Computed values

Crystal & Space group & System & Functional & Result \\
\hline
orthorhombic Ti4MoGeSi2 & Cmcm, No. 63 & - & r2SCAN & density 5.777 g/cm³; mean distance to the nearest neighbour 2.735 Å; lattice constant a 5.648 Å; lattice constant b 15.03 Å; lattice constant c 5.639 Å \\
monoclinic Sc4AsSb2Bi & P2/m, No. 10 & - & PET-MAD-S 1.6 (machine-learned potential) & volume 24.6 Å³ per atom \\
monoclinic C6H4Br2O2S & Pc, No. 7 & -2% biaxial strain parallel to (001) & r2SCAN+D3(BJ) & mean electron effective mass 1.01 electron masses \\
monoclinic NaP3O8 & C2/m, No. 12 & uniaxial [001] strain of -3% & DSH & theoretical smallest direct gap 9.550 eV \\